Formula, Space group, System, Functional, Remark, Result
beta-trisilicon tetranitride, -, "boron on the silicon site paired with carbon on the nitrogen site, charge +1, spin 1/2, on the N site with 3 Si at a mean 1.73 Å, about C1 symmetry, nucleus: Si with 4 N at 1.71 to 1.91 Å, 2.81 Å from the atom with the most spin", HSE06 hybrid DFT, the isotropic part lacks core polarization, principal ²⁹Si hyperfine value (smallest in size) -51.5 MHz; principal ²⁹Si hyperfine value (middle in size) -52.0 MHz; principal ²⁹Si hyperfine value (largest in size) -63.2 MHz
tantalum(III) nitride, "P-6m2, #187", "WC-type structure, in tension along [10-11], other stresses relaxed", GGA-PBEsol, -, true tensile stress (at 1% tensile strain) 5.71 GPa; true tensile stress (at 2.5% tensile strain) 13.7 GPa; true tensile stress (at 5% tensile strain) 25.2 GPa; true tensile stress (at 7.5% tensile strain) 33.3 GPa; true tensile stress (at 10% tensile strain) 38.0 GPa; true tensile stress (at 11.5% tensile strain) 38.6 GPa